Computed values

With r²SCAN-D4//ωB97X-D3(BJ), we obtain for the abstraction reaction Hf(CH$_3$O)$_4$ + H → Hf(CH$_3$O)$_3$(HCHO) + H$_2$ in the gas phase (remark: the same calculation in ωB97M-V missed its lab check on transition metals' reaction enthalpies) an enthalpy of reaction at 298 K of -55.8 kJ/mol.

With CCSD(T)-corrected RPA+rSE//r²SCAN+rVV10, we obtain for HNMe2 adsorbed on bare Si(100), with buckled dimers (p(2×2)) (coverage 0.85 per nm², intact) (remark: this method missed its lab check) an electronic adsorption energy ΔE$_{ads}$, exothermic negative of -2.06 eV.

With scalar-relativistic ωB97M-V, we obtain for an isolated neutral W–Pt atom pair (lowest electronic state found, head-on collision, by centre-of-mass energy) (remark: not checked against measurements) a classical turning point at 300 eV of 0.998 Å, a classical turning point at 1000 eV of 0.769 Å and a classical turning point at 3000 eV of 0.584 Å.

Calculations on GeH2 adsorbed on hydroxylated α-Al2O3(0001), with 15.3 bridging OH per nm² (coverage 0.73 per nm², intact) with HSE06-D3//r²SCAN+rVV10 (remark: not checked against measurements) yield an electronic adsorption energy ΔE$_{ads}$, exothermic negative of -1.67 eV.

Calculations on the gas-phase ion-pair formation e⁻ + ReO2(OMe) → ReO(OMe)⁺ + O⁻ + e⁻ with r²SCAN-D4//ωB97X-D3(BJ) (remark: not checked against measurements) yield an E$_{th}$ (thermochemical, 0 K) of 13.57 eV.

With optB88-vdW//rev-vdW-DF2, we obtain for layer of Cl adatoms on the (110) surface of CoSi$_2$ with mixed Co-Si termination (1.21 nm² cell) (remark: not checked against measurements) an average formation energy per adsorbate at a coverage of 10.7 nm⁻², relative to gas-phase Cl$_2$ of -1.67 eV and an average formation energy per adsorbate at a coverage of 13.2 nm⁻², relative to gas-phase Cl$_2$ of -1.24 eV.

With HSE06 on r²SCAN+rVV10 geometries, we obtain for (Sc_Al, V_N) defect pair at the 180° domain wall parallel to (10$\bar{1}$0) in hexagonal wurtzite AlN (the zigzag inversion boundary IDB*, charge +1, defect at (0.333, 0.667, 0) and (-0.333, 0.333, 0) of the non-polar parent's cell, one defect per 185 Å² of wall) (remark: not checked against measurements; uncorrected for its images' field, which can attract the wall) a binding energy between defect and domain wall, E$_b$ > 0 for attraction of 0.347 eV and an unsigned energy difference of the defect between the two domains of 0.000 eV.

Calculations on Mo(111) with adsorbed SiBr$_2$ with detailed balance with unit sticking on r²SCAN+rVV10//rev-vdW-DF2 (remark: the same calculation in rev-vdW-DF2 missed its lab check on binding energies) yield a log10(k$_{des}$/s⁻¹) at 200 °C of -26.6, a log10(k$_{des}$/s⁻¹) at 300 °C of -19.0 and a log10(k$_{des}$/s⁻¹) at 400 °C of -13.8.

With HSE06 on r²SCAN geometries, we obtain for an O atom (bonded to 3 In; to 4 In without the defect; 3.74 Å from the defect) at interstitial H (charge +1; as a hydroxyl; nearest metals In at 2.7 Å, In at 2.7 Å, In at 2.9 Å, Ga at 2.9 Å and In at 3.0 Å) in amorphous In-Ga mixed oxide with a molar In-to-Ga ratio of 1:1 (remark: such values missed their lab check; a learned potential made the glass) a ¹⁷O quadrupolar coupling constant C_Q of 2.63 MHz.

With optB88-vdW//rev-vdW-DF2, we obtain for NbF5 adsorbed on Si-terminated NbSi2(10-12) (remark: the same calculation in rev-vdW-DF2 missed its lab check on binding energies) a harmonic free energy of adsorption at 10 Pa and 200 °C of 0.57 eV, a harmonic free energy of adsorption at 10 Pa and 300 °C of 0.84 eV and a harmonic free energy of adsorption at 10 Pa and 400 °C of 1.11 eV.

Calculations on the gas-phase adduct of RhCl(CO)$_2$ with HI preceding oxidative addition to form RhHClI(CO)$_2$ (singlet) with r²SCAN-D4//ωB97X-D3(BJ) (remark: not checked against measurements) yield a 298 K enthalpy referenced to the isolated reactants of -73.5 kJ/mol.

With HSE06-D3(BJ)//r²SCAN+rVV10, we obtain for the etch step CF4(g) → CF3 (on 1 O and 1 Ti) + F (on 1 Ti) (CF4 breaking its C-F bond) on clean TiO$_2$(110) (rutile) (1.15 nm² cell) (remark: not checked against measurements; sensitive to the slab's thickness) an E$_{ads}$ before reaction (negative = bound) of -0.30 eV and an E(product) − E(separated reactants) of -1.61 eV.

With r²SCAN+rVV10, we obtain for wurtzite GaN with Mg on 12.5% of the cation sites and Si on 12.5% of the cation sites (stress-free, one quasi-random Ga36Mg6Si6N48 cell, uniform polarization reversal through the layered hexagonal structure) a saddle-point volume per cation site of 21.62 Å3, a lattice parameter ratio c/a of the transition-state structure of 1.376 and a calculated energy band gap (at the transition state) of 1.94 eV.

Calculations on a parallel bilayer of WS2 in AbA BcB stacking (at +1% biaxial strain, sites lettered from the bottom, anions in capitals) with r²SCAN+rVV10 (remark: not checked against measurements) yield a vdW gap d$_{vdW}$ (atomic plane to atomic plane) of 3.123 Å, an electrostatic potential offset between vacuum plateaus (top minus bottom) of -56.2 mV, a wavenumber of the rigid-layer shear mode of 16.8 1/cm, a rigid-layer LBM frequency of 29.0 1/cm, a ΔE$_{VB}$ at K (two highest valence bands) of 63 meV and an interlayer electrostatic potential difference (top minus bottom, averaged over each layer's atoms) of -55.9 mV.

Calculations on an MFM capacitor at V = 0 (film: Pca21 Hf$_{0.5}$Zr$_{0.5}$O$_2$ (111), both electrodes: Ru (0001)) (6 cation planes thick, ordered alloy, hcp Ru strained to fit the film, abrupt single-domain model, polarization counted from cubic fluorite, at the interface that the polarization points away from) with r²SCAN+rVV10 (remark: not checked against measurements) yield an interfacial Hf–Ru contact density (Hf in the film, Ru in the electrode) of 15.5 per nm², a minimum Hf(film)–Ru(electrode) interatomic distance d$_{min}$ of 3.00 Å and a mean contact distance between the film's hafnium and the electrode's ruthenium atoms of 3.43 Å.

With PBE0-D3(BJ), we obtain for the gas-phase reaction GaH2(SMe) → GaH + MeSH (remark: not checked against measurements) a Δ‡H at 298 K (one step) of 209.3 kJ/mol and a Δ‡S (one step, 298 K, 1 bar) of 0 J/(mol K).

With r²SCAN+rVV10//rev-vdW-DF2, we obtain for the surface dissociation step SiH$_2$F$_2$* + * → SiH$_2$F* + F* on Ni/Si-terminated NiSi(111) (remark: not checked against measurements) a ΔE$_r$ (each adsorbed species calculated separately) of -1.18 eV.

Calculations on the gas-phase dissociative electron attachment e⁻ + MgH(NEtMe) → Mg(NEtMe) + H⁻ with CCSD(T)//ωB97X-D3(BJ) (remark: not checked against measurements) yield an E$_{th}$ (thermochemical, 0 K) of 2.28 eV.

With r²SCAN molecular dynamics, we obtain for the recoil ejection of HfF from the surface of amorphous HfO2 with 6.7 OH per nm², then modified (OH replaced by F: 0.8 per nm²) (kick along the outward normal to the group HfF as a whole, which has 6 Hf-O bonds to the surface and whose Hf lies 1.67 Å below the highest atom, 1.19 nm² cell at 0 K, one trajectory after a recoil of 15.4 eV) (remark: may be off, as the trajectory didn't conserve energy well; the fragment may still share charge with the slab where its flight was stopped; a learned potential made the glass) a PE gain (t = 137.63 fs) of 8.11 eV, a PE gain (t = 170.62 fs) of 9.27 eV, a PE gain (t = 200.13 fs) of 9.74 eV, a PE gain (t = 228.26 fs) of 9.79 eV and a PE gain (t = 258.12 fs) of 10.63 eV.

With r²SCAN, we obtain for the Mn-Mn pair (Mn on Co's site) in Co in Fm-3m (108-site supercell, 3.52 Å apart, on lattice sites 3.51 Å apart, sharing 4 host neighbours, parallel moments) a relaxation volume difference ΔΩ$_{rel}$ (pair minus sum of isolated defects) of 0.1 Å3, a max. displacement of a matrix atom of 0.06 Å, a partial charge on manganese from Bader analysis of 0.49 e, a d$_{min}$(Mn-Co) of 2.52 Å and a displacement of Mn from the ideal lattice site of 0.00 Å.

With HSE06 ΔSCF on r²SCAN geometries, we obtain for the O$_\text{As}$-Si$_\text{As}$ complex in GaAs (gallium arsenide) (charge 0, atom: O with 3 Ga at 2.02 Å, part of the defect) (remark: such values missed their lab check; one k-point can split like atoms by about 0.3 eV) an O 1s core-level shift with respect to O_As in the +1 charge state of -0.20 eV.

Calculations on CH$_3$CH(CH$_2$)NC(CH$_3$)NCH(CH$_3$)CH$_3$ loss from surface-bound Co(CH$_3$CH(CH$_2$)NC(CH$_3$)NCH(CH$_3$)CH$_3$), with both fragments remaining adsorbed, on Co/Si-terminated CoSi(100) with optB88-vdW//rev-vdW-DF2 (remark: the same calculation in rev-vdW-DF2 missed its lab check; DFT didn't follow the whole path) yield a barrier height from the adsorbed reactant to the transition state of 1.00 eV.

With PBE0-D3(BJ)//ωB97X-D3(BJ), we obtain for the gas-phase dissociation TeBr4 → TeBr3 + Br (remark: not checked against measurements) a bond dissociation energy at 0 K of 1.85 eV.

With a mean-field microkinetic model on r²SCAN+rVV10//rev-vdW-DF2 (worse than guessing on published processes), we obtain for thermal atomic layer deposition of Al$_3$Ta from Ta(CH$_3$O)$_5$ followed by Al(C$_2$H$_5$)$_3$ on the Al-terminated Al$_3$Ta(110) surface (doses: 10 Pa for 2 s then 100 Pa for 10 s, with 5 s purges) (remark: this model missed its lab check; the model has no sink for the precursor's carbon, so any that stays limits growth; saturation is unsure, as dense layers rebuild the surface; no growth of Al3Ta, with solid TaC favoured; that may be false, as this functional puts deposition too far uphill; not yet steady) a net growth per cycle of aluminum at a deposition temperature of 100 °C of -0.011 atoms/nm² and a net growth per cycle of tantalum at a deposition temperature of 100 °C of 0.00 atoms/nm².